Simulation summary

DFT-r2SCAN gives the (101) high-temperature monoclinic BiPO₄ surface (O-terminated, with O and BiP beneath) an occupied surface-state energy relative to the VBM of 0.50 eV, an empty surface state depth below EC of 0.36 eV and a directionally averaged tensile surface stress of 1.1 N/m.
r2SCAN with HSE06 band edges gives Te_Sb in Li₃DySb₂ (P-3m1) (remark: 4f levels left out) a (0/+) level relative to the valence band maximum of 0.12 eV and a (0/+) level's depth below the conduction band minimum of 0.01 eV.
r2SCAN with HSE06 band edges predicts that Vac_B in B₂AsP (P-4m2) (at the chemical potential limit most favorable to the defect) (remark: further charges may be stable) has a formation energy at the VBM for charge state 0 of 3.29 eV, a formation energy at the VBM for charge state -1 of 4.14 eV, a formation energy at the VBM for charge state -2 of 5.49 eV and a formation energy at the VBM for charge state -3 of 7.45 eV.
DFT-HSE06 gives the (11-1) ordered GeTe₀.₈Se₀.₂ surface (C2/m) (terminated by half a plane of Se, with Ge beneath, from the bulk band edges) a VBM depth below vacuum of 4.39 eV.
r2SCAN+rVV10 with HSE06 band edges gives N_S in ordered SiSe₀.₅S₁.₅ (Cm) (2a (0.62, 0, 0.32)) (remark: further charges may be stable) a number of unpaired electrons in the 0 charge state of 1 and a number of unpaired electrons in the -1 charge state of 0.00.
DD-RSH-CAM gives Vac_O in Lu₄Zr₃O₁₂ (P1) (1a (0.57, 0.12, 0.46)) (remark: further charges may be stable) a (2-/-) level relative to the valence band maximum of 6.25 eV and a (2-/-) level's depth below the conduction band minimum of 0.98 eV.
DFT-HSE06 predicts that the (001) surface of Cu2FeSiSe4 (I-42m) (ending in half a plane of Cu over 2 Se, from the bulk band edges) has a VBM depth below vacuum of 5.39 eV.
DFT-r2SCAN predicts that a random alloy of Sr0.667Ca0.333Ta2O6 (Pnma) has a mean atomic volume of 12.9 Å³ per atom.
DFT-r2SCAN gives the (001) Ti₂V₂Ru surface (I4/mmm) (Ti-terminated, with Ru beneath and, on the other side, V-terminated, with V beneath) a mean E_surf of 2.36 J/m² and a mean tensile surface stress τ (in-plane average) of 2.5 N/m.
DFT-r2SCAN gives the (010) surface of GdNiGe3 (Cmmm) (ending in 2 Ge over Ni) a surface energy σ of 1.64 J/m².
DFT-r2SCAN predicts that the (100) La₃NbO₇ surface (Pnma) (terminated by half a plane of O, with LaNb, half a plane of O, La₄O₆ and 4 O beneath) has a directionally averaged tensile surface stress of 0.7 N/m.
DFT-r2SCAN predicts that the (100) IrIn₃ surface (P4₂/mnm) (terminated by half a plane of In, with IrIn₂ beneath) has a surface energy σ of 0.85 J/m².
DFT-HSE06 predicts that Zn_Si-Ge_Si in c-Si (remark: another spin is within 0.1 eV) has a defect magnetic moment μ in the q = +1 state of 3 Bohr magnetons and a defect magnetic moment μ in the q = 0 state of 2 Bohr magnetons.
DFT-HSE06 gives C on O's site next to F on O's site in monoclinic HfO2 (P21/c) (remark: shallow levels aren't counted) a lowest stable charge state of -1 e.
DFT-r2SCAN gives the (001) surface of Ru7IrO16 (Immm) (ending in Ru2O4 over Ru2O4 and RuIrO4) a workfunction of 4.41 eV.
DFT-r2SCAN predicts that the (001) Sr₅AgGa₂ surface (I4/mcm) (Ag-terminated, with 2 Sr beneath) has a workfunction of 2.86 eV.
DFT-r2SCAN gives Vac_Sr⁰ in Sr₂Pd₂In (C2/c) (Sr-rich) a formation energy before relaxation of 2.59 eV and a change in total magnetic moment of 0.0 Bohr magnetons.
r2SCAN with HSE06 band edges gives Ge on Ca's site in CaGe2O5 (P-1) (remark: further charges may be stable) a PL FWHM (300 K, electron capture, initial charge +2) of 0.76 eV.
DFT-r2SCAN predicts that the (110) ScAu₂In surface (Fm-3m) (ScAu₂In-terminated, with ScAu₂In beneath) has an outward displacement of the outermost Sc atoms relative to the slab centre of -0.08 Å, an outward displacement of the outermost Au atoms relative to the slab centre of -0.02 Å and an outward displacement of the outermost In atoms relative to the slab centre of 0.15 Å.
DFT-HSE06 predicts that the (001) CuMgZnF₆ surface (P4₂nm) (ZnF₂-terminated, with MgF₂ beneath, from the bulk band edges) has a VBM depth below vacuum of 8.08 eV.
DFT-r2SCAN predicts that the (011) surface of Ge(SeO3)2 (P21/c) (ending in O over Se and O) has an occupied surface-state energy relative to the VBM of 0.58 eV, an empty surface state depth below EC of 0.64 eV and a directionally averaged tensile surface stress of 1.3 N/m.
r2SCAN+rVV10 predicts that the (100) surface of Sr2Bi3 (Pnna) (ending in 2 Bi over 2 Sr) has a workfunction of 3.95 eV.
r2SCAN with HSE06 band edges predicts that Al_Mg in 1:2 ordered perovskite Ba₃MgNb₂O₉ (remark: further charges may be stable) has a number of unpaired electrons in the +1 charge state of 0.00 and a number of unpaired electrons in the 0 charge state of 1.
r2SCAN with HSE06 band edges gives Vac_S in ordered MgSe₀.₈S₀.₂ (Immm) (at the chemical potential limit most favorable to the defect) (remark: further charges may be stable) a formation energy at the VBM for charge state +2 of -2.65 eV, a formation energy at the VBM for charge state +1 of -0.67 eV and a formation energy at the VBM for charge state 0 of 1.55 eV.